Compound  Symmetry  Case  Theory  Remark  Result
CuPt-ordered In2PAs  R3m  (11-20) surface, 4.2 Å film  DFT-PBEsol  -  surface energy 0.5 J/m²
ZnCdO2  P4/mmm  (110) surface, 9.2 Å film  PBEsol+D4  -  work function 4.7 eV
AgCrS2  R3m  (11-20) surface, 3.5 Å film  DFT (LDA)  doubtful: it includes the strain energy of another functional's geometry  surface energy 0.7 J/m²
yttrium vanadium sulfide (YVS<sub>6</sub>)  Pm  2D sheet, 2-layer slab  rev-vdW-DF2  doubtful  work function 6.0 eV
silver palladium oxide (Ag<sub>2</sub>PdO<sub>2</sub>)  Immm  (010) surface, 9.1 Å thick film  DFT (r2SCAN)  -  mean distance to the nearest neighbour 2.143 Å; distance between the film's outermost nuclei 6.917 Å; shortest distance between two atoms 2.037 Å
2H-SiC  P63mc  (11-20) surface, 6.2 Å film, hydrogen-capped  DFT-PBEsol  -  surface energy relative to the bulk and H2 molecules 0.001 J/m²
ZrRuP  P31m  neutral P-on-Ru antisite, 27-atom cell, from the pure elements  MACE-MPA-0 (machine-learned potential)  -  formation energy 1.3 eV
Ag-Al compound AgAl<sub>3</sub>  C2/m  (001) surface, 9.6 Å thick film  DFT-PBE  doubtful: it includes the strain energy of another functional's geometry  surface energy 1.0 J/m²